Computed values

amorphous SiO2 with 4.1 OH per nm², WF6 adsorbed on a full inhibitor layer of (dimethylamino)trimethylsilane (bound by SiMe3(NMe2) + H* → SiC3H9* + C2H7N; 2.8 per nm²), less one molecule per cell,, 1.45 nm² cell / rev-vdW-DF2//r²SCAN+rVV10 (remark: not checked against measurements; one patch of a glass that a learned potential made; the slab has a lower form) / molecular adsorption energy (negative if bound): -0.31 eV
amorphous Al2O3 with 7.2 OH per nm², MoO2Cl2 adsorbed on a full inhibitor layer of acetic acid (bound by AcOH + OH* → C2H3O2* + H2O; 5.4 per nm²), less one molecule per cell,, 1.11 nm² cell / ωB97M-V//r²SCAN+rVV10 (remark: not checked against measurements; one patch of a glass that a learned potential made; the reference layer relaxed to a lower form; the slab has a lower form) / molecular adsorption energy (negative if bound): -1.19 eV
bare Mo(110), MoO2Cl2 adsorbed on a full inhibitor layer of isopropanol (bound by iPrOH → C3H7O* + ½ H2; 3.9 per nm²), 1.54 nm² cell / rev-vdW-DF2//r²SCAN+rVV10 (remark: not checked against measurements) / molecular adsorption energy (negative if bound): -0.83 eV
amorphous Si3N4, surface groups: 4.3 NH2/nm² + 4.3 NH/nm², tetrakis(dimethylamido)hafnium adsorbed on a full inhibitor layer of hexafluoroacetylacetone (enol) (bound by Hhfac + NH2* → C5HO2F6* + NH3; 1.7 per nm²), less one molecule per cell,, slab cell with a surface area of 1.16 nm² / r²SCAN+rVV10 (remark: not checked against measurements; one patch of a glass that a learned potential made; the slab has a lower form) / molecular adsorption energy (negative if bound): -1.04 eV
clean ruthenium (0001) surface, (2,4-dimethylpentadienyl)(ethylcyclopentadienyl)ruthenium adsorbed on a full inhibitor layer of trimethoxy(propyl)silane (bound by Si(nPr)(OMe)3 → SiC6H15O3* + ½ H2; 1.9 per nm²), slab cell with a surface area of 1.57 nm² / r²SCAN+rVV10 (remark: not checked against measurements) / molecular adsorption energy (negative if bound): -0.76 eV
hydroxylated monoclinic ZrO2(-111), with 4.5 bridging OH per nm², HfCl4 adsorbed on a full inhibitor layer of butylphosphonic acid (bound by BuPO3H2 + OH* → PC4H10O3* + H2O; 4.5 per nm²), 1.33 nm² cell / rev-vdW-DF2//r²SCAN+rVV10 (remark: not checked against measurements; includes a rearrangement of the surface; the reference layer relaxed to a lower form) / molecular adsorption energy (negative if bound): -0.96 eV
hydroxyl-covered (-111) face of monoclinic-phase HfO2 with 2.3 singly coordinated and 2.3 bridging OH species per nm², (dimethylamino)trimethylsilane adsorbed, slab cell with a surface area of 1.31 nm² / HSE06-D3(BJ)//r²SCAN+rVV10 (remark: not checked against measurements) / molecular adsorption energy (negative if bound): -1.32 eV
clean tungsten (110) surface, butyltrihydroxysilane adsorbed, slab cell with a surface area of 1.13 nm² / r²SCAN+rVV10 (remark: the adsorbed molecule has a nearly broken bond) / molecular adsorption energy (negative if bound): -2.20 eV
a-TiO2 (4.1 OH/nm²), bis(ethylcyclopentadienyl)ruthenium adsorbed on a full inhibitor layer of trimethoxy(propyl)silane (bound by Si(nPr)(OMe)3 + H* → SiC5H13O2* + CH4O; 2.0 per nm²), less one molecule per cell,, slab cell with a surface area of 1.46 nm² / r²SCAN+rVV10 (remark: not checked against measurements; one patch of a glass that a learned potential made) / molecular adsorption energy (negative if bound): -0.94 eV
bare Cu(111), tetrakis(tert-butoxo)hafnium adsorbed on a full inhibitor layer of acetylacetone (enol) (bound by Hacac → C5H7O2* + ½ H2; 2.7 per nm²), less one molecule per cell,, 1.48 nm² cell / optB88-vdW//r²SCAN+rVV10 (remark: not checked against measurements; the inhibitors move aside, over an unknown barrier) / molecular adsorption energy (negative if bound): -1.35 eV
clean TiN(100) surface, MoOCl4 adsorbed on a full inhibitor layer of butanal (bound by butanal → C4H7O* + ½ H2; 5.6 per nm²), less one molecule per cell,, slab cell with a surface area of 1.78 nm² / rev-vdW-DF2//r²SCAN+rVV10 (remark: not checked against measurements; its electronic state is in doubt; the adsorbed precursor is ionized, so this holds only at about one per cell) / molecular adsorption energy (negative if bound): -1.32 eV